Computed values

When N substituting for Si at the type-A NiSi2(111)/Si(111) interface (areal density 1.95 × 10¹⁴ cm⁻²) is calculated with r²SCAN (remark: another sort of site lies lower; an idealized interface; this method failed its lab check), the electron barrier is 0.50 eV and the hole barrier is 0.28 eV.

When CrP2 on 4H-SiC(000-1) is calculated with r²SCAN with HSE06 band edges (remark: this method failed its lab check), the electron barrier is 1.36 eV and the hole barrier is 1.78 eV.

We ran r²SCAN with HSE06 band edges on an Ir/diamond(111) Schottky junction (remark: this method failed its lab check) and found that its electron barrier is 4.57 eV and its hole barrier is 0.73 eV.

When RuO2(110)/Sr3Ti2O7(001) is calculated with r²SCAN+rVV10 with HSE06 band edges (remark: this method failed a lab check: a barrier's change between two metals on one substrate), the electron barrier is 2.12 eV and the hole barrier is 1.33 eV.

We ran r²SCAN with HSE06 band edges on an Er3Si5/AlP(001) Schottky junction (remark: this method failed a lab check: a barrier's change between two contacts on one III–V crystal; this method failed a lab check: a barrier's change between two nitrides or other such compounds on Si or Ge; 4f levels left out) and found that its electron barrier is 0.24 eV and its hole barrier is 2.02 eV.

We ran r²SCAN with HSE06 band edges on LaCu2 on β-Ga2O3(100) (remark: this method failed its lab check) and found that its electron barrier is 0.11 eV and its hole barrier is 4.08 eV.

We ran r²SCAN+rVV10 with HSE06 band edges on MoP(10-10)/RuSi(100) (remark: this method failed a lab check: a barrier's change between two metals on one substrate) and found that its electron barrier is 0.40 eV and its hole barrier is 0.30 eV.

We ran r²SCAN with HSE06 band edges on Ni2In on AlAs(110) (remark: this method failed its lab check) and found that its electron barrier is 0.94 eV and its hole barrier is 1.06 eV.

When Ti(0001) on K-terminated cubic perovskite-type KMgF3(001) is calculated with r²SCAN+rVV10 with HSE06 band edges (remark: the interface didn't stay intact), the electron barrier is 2.73 eV.

We ran r²SCAN with HSE06 band edges on an YC2/Cd2SeTe(001) Schottky junction (remark: this method failed its lab check) and found that its electron barrier is -0.34 eV and its hole barrier is 1.43 eV.

When Rh(001) on SnO2(100) (rutile structure) is calculated with r²SCAN+rVV10 with HSE06 band edges, the electron barrier is 0.15 eV.

We ran r²SCAN+rVV10 with HSE06 band edges on TiAl3(001)/orthorhombic perovskite BaTiO3(010) (remark: this method failed a lab check: a barrier's change between two metals on one substrate) and found that its electron barrier is 0.15 eV and its hole barrier is 3.36 eV.

When Fe(110)/LiZnN(110) is calculated with r²SCAN+rVV10 with HSE06 band edges (remark: this method failed a lab check: a barrier's change between two metals on one substrate), the electron barrier is -0.09 eV and the hole barrier is 1.99 eV.

We ran r²SCAN with HSE06 band edges on a ZrCu5/Si(100) Schottky junction (remark: this method failed its lab check) and found that its electron barrier is 0.26 eV and its hole barrier is 0.86 eV.

When PdSn on ZnTe(001) is calculated with r²SCAN with HSE06 band edges (remark: this method failed its lab check), the electron barrier is 1.16 eV and the hole barrier is 0.80 eV.

When monolayer MoSSe (Se side down) on WSi2(110) is calculated with r²SCAN+rVV10 with HSE06 band edges (remark: this method failed a lab check: a barrier's change between two contacts, against spectra), the electron barrier is 0.699 eV and the hole barrier is 1.249 eV.